Calculated properties

Task: estimate the r2SCAN shifted to the HSE06 gap + SOC result for Rb8I4Br3Cl [R-3m].
Answer: onset of direct absorption at 1 per μm 4.74 eV, calculated onset above band gap 0.18 eV, onset of direct absorption at 10 per μm 5.82 eV, direct absorption at 589 nm 0.00 per μm and efficiency of an ideal solar cell 0.5 μm thick by direct absorption 0.0 %